Calculated properties

| formula | system | method | remark | average static permittivity ⟨ε<sub>s</sub>⟩ | static dielectric tensor component ε<sub>aa</sub> | total (electronic + ionic) dielectric constant along b | static permittivity ε<sub>c</sub> |
|---|---|---|---|---|---|---|---|
| rock-salt (B1) MgO in which 2 Mg are replaced by Ti and 2 Mg are removed, per 16 formula units | lowest arrangement found, stress-free, space group C2/m, pseudocubic axes a ≤ b ≤ c, single domain at 0 K and fixed strain | LDA | the same calculation in r2SCAN+rVV10 missed its lab check; r2SCAN+rVV10 misses the rise in permittivity seen in real (Be,Mg)O films | 15.0 | 17.7 | 15.5 | 11.8 |